We ran PBEsol against the same mixture on monoclinic Li5AgO3 [#12] (compare: mixture) and found that its energy in PBEsol above the mixture of its competing phases is 30 meV per atom.
When BeUO4 [Cmcm] (compare: mixture) is calculated with PBEsol against the same mixture, the energy in PBEsol above the mixture of its competing phases is 63 meV per atom.
We ran PBEsol against the same mixture on LaCo4B4 [P42/n] (compare: mixture) and found that its energy in PBEsol above the mixture of its competing phases is -113 meV per atom.
We ran PBEsol against the same mixture on cubic Dy6Ni16Si7 [#225] (compare: mixture) and found that its energy in PBEsol above the mixture of its competing phases is 12 meV per atom.
We ran PBEsol against the same mixture on Heusler YPd2Bi (compare: mixture) and found that its energy in PBEsol above the mixture of its competing phases is 78 meV per atom.
When triclinic AgCdInS3 [#1] (compare: mixture) is calculated with PBEsol against the same mixture, the energy in PBEsol above the mixture of its competing phases is 12 meV per atom.
When rhombohedral Ti3Ta2Ga2C4 [#166] (compare: mixture) is calculated with PBEsol against the same mixture, the energy in PBEsol above the mixture of its competing phases is 21 meV per atom.
We ran PBEsol against the same mixture on rhombohedral BaScCu8 [#160] (compare: mixture) and found that its energy in PBEsol above the mixture of its competing phases is 105 meV per atom.
When rhombohedral Na4BaO3 [#148] (compare: mixture) is calculated with PBEsol against the same mixture, the energy in PBEsol above the mixture of its competing phases is 50 meV per atom.
We ran PBEsol against the same mixture on Mo3Ge4Si2 [Pnma] (compare: mixture) and found that its energy in PBEsol above the mixture of its competing phases is 0.0 meV per atom.
When orthorhombic Ac3Au2Si2 [#71] (compare: mixture) is calculated with PBEsol against the same mixture, the energy in PBEsol above the mixture of its competing phases is 20 meV per atom.